Formula & Space group & System & Theory & Result \\
\hline
monoclinic Al$_{2}$Ga$_{2}$P$_{2}$AsSb & Cm & -1.5% (100) biaxial strain, out-of-plane dimension fixed & GFN1-xTB (tight binding) & elastic strain energy 5.491 meV atom⁻¹; average in-plane stress (σ$_{xx}$ + σ$_{yy}$)/2 (tensile > 0) -2.627 GPa \\
rhombohedral Zn$_{2}$SnSiO$_{6}$ & R3 & - & rigid-ion Morse (force field) & V/N 10.1 Å³ per atom \\